Simulation summary

With GLLB-SC, we obtain for MgSbSe$_{3}$ [R-3] a calculated VBM–CBM gap of 1.89 eV. With HSE06+D3, we obtain for SO2 [P21] (at 1.5 GPa) a calculated VBM–CBM gap of 3.98 eV. With CAM-B3LYP, we obtain for SbNi$_{2}$GaO$_{6}$ [R3] a calculated VBM–CBM gap of 6.38 eV. With DFT-r2SCAN, we obtain for Cd$_{2}$Zn$_{2}$HgSTe$_{4}$ [P1] (P1 ordering, 56% unlike pairs) a calculated VBM–CBM gap of 0.99 eV. Calculations on Co$_{2}$Zr$_{2}$GeSb [I-42d] with DFT-r2SCAN yield a calculated VBM–CBM gap of 0.00 eV. Calculations on Cr4AuGeC2 [P-6m2] with DFT-HSE06 yield a calculated VBM–CBM gap of 0.00 eV. Calculations on TiZr$_{3}$O$_{8}$ [P-43m] (under biaxial strain of +2.4% in the (001) plane, other dimensions fixed) with DFT-HSE06 yield a calculated VBM–CBM gap of 5.06 eV. With HISS, we obtain for Ba$_{3}$C [Cmme] a calculated VBM–CBM gap of 0.00 eV. With HSEsol, we obtain for AlIrZrBe [F-43m] a calculated VBM–CBM gap of 0.88 eV. Calculations on AgIn$_{4}$Ni [P4/mmm] (+1.5% biaxial strain parallel to (001)) with DFT-r2SCAN yield a calculated VBM–CBM gap of 0.00 eV. Calculations on TaPb$_{2}$AlO$_{6}$ [I4/m] (under an applied pressure of 6 GPa) with DFT-HSE06 yield a calculated VBM–CBM gap of 3.75 eV. Calculations on orthorhombic Rb3KNa2Li2Te4 [Fmm2] with B3LYP yield a calculated VBM–CBM gap of 3.38 eV. Calculations on Al$_{3}$N$_{2}$P [Cmc2$_{1}$] with HSE12s yield a calculated VBM–CBM gap of 3.46 eV. With mBEEF, we obtain for Al$_{4}$NiPtRu$_{2}$ [P4mm] a calculated VBM–CBM gap of 0.00 eV. With DFT (LDA), we obtain for titanium nitride bromide [R-3m] (-0.75% biaxial strain parallel to (0001)) a calculated VBM–CBM gap of 0.42 eV. Calculations on Mo$_{5}$W [P-3m1] with DFT-HSE06 yield a calculated VBM–CBM gap of 0.00 eV. Calculations on Ce3Te4 [I-43d] with vdW-DF2 yield a calculated VBM–CBM gap of 0.00 eV. With HISS, we obtain for C16H2Br2F10N4 [P-1] (at 4 GPa) a calculated VBM–CBM gap of 2.79 eV. Calculations on Pd$_{3}$Ge [P6$_{3}$/mmc] with DFT-HSE06 yield a calculated VBM–CBM gap of 0.00 eV. With HSE06+D3, we obtain for C$_{2}$H$_{6}$Hg$_{2}$O$_{6}$Te$_{2}$ [C2/c] (under an applied pressure of 6 GPa) (remark: doubtful: two programs disagree under rVV10) a calculated VBM–CBM gap of 2.89 eV. With PBEsol+DMFT, we obtain for Sn$_{2}$VHfS$_{8}$ [P3m1] (+0.5% biaxial strain parallel to (0001)) a calculated VBM–CBM gap of 0.00 eV. Calculations on cubic barium titanate (under an applied pressure of 8 GPa) with GW (G₀W₀@PBEsol) yield a calculated VBM–CBM gap of 3.26 eV. As measured, BaTiO3 (Pm-3m) at ambient pressure has a band gap of 3.41 eV (thermal gap from high-temperature equilibrium conductivity (above 600 C), conductivity minimum vs PO2). With DD-r²SCANH, we obtain for C6Br8O4 [P-1] (at 3 GPa) a calculated VBM–CBM gap of 4.07 eV. Calculations on CH3Cl3Sn [Pnma] (at 3 GPa) with r²SCAN0 yield a calculated VBM–CBM gap of 6.14 eV.